Simulation summary

PBE predicts that tetragonal Zn2SnPCl3 (P4/mmm, #123) has an average volume per atom of 23 Å³/atom.